Simulation summary

[rVV10] NiCO₃ in R-3c, #167: unit cell dimension a = 4.650 Å, c lattice constant = 14.768 Å [lab value: a = 4.598, c = 14.723 Å (calcite type, 299 K, X-ray diffraction)]